Simulation summary

According to LDA, a Pb-on-Ga substitution in Zn2GaNO2 [Cmc2_1] (substitution level 1/6) (remark: doubtful) has a net spin moment of the cell of 0.185 μB and a largest spin moment on one atom of 0.030 μB.
According to r2SCAN+SOC, a Re-on-Ti substitution in B1 TiC (substitution level 1/16) (remark: doubtful) has a substitution energy of 2.37 eV.
At the HSE level, TiPdNiAu(100) surface [I-4m2] (d_slab = 5.8 Å) (remark: doubtful: it includes the strain energy of another functional's geometry) shows a surface energy of 2.05 J/m².
At the r²SCAN level, Pt2Cu5Ge(100) surface [Pbam] (d_slab = 13.1 Å) shows a surface energy of 1.72 J/m².